formula; case; functional; remark; core-level O 1s binding-energy shift (relative to its element's mean in the defect-free film) [eV]
amorphous InGaZnO4 with a low mass density of 4.75 g cm⁻³; "O atom (neighbours Ga at 1.85 Å (which has 3 O), Ga at 1.87 Å (5 O), Zn at 1.90 Å (4 O); 2.91 Å from the defect) at interstitial H (charge -1; as H on metal; nearest metals Ga at 1.5 Å, In at 3.0 Å, Ga at 3.2 Å, Ga at 3.4 Å and Ga at 3.5 Å)"; HSE06 ΔSCF on r2SCAN geometries; "not checked against measurements; a learned potential made the glass; usually not the lowest form at this charge; without the cell's charged background, about 0.2 eV higher per unit of positive charge"; -0.44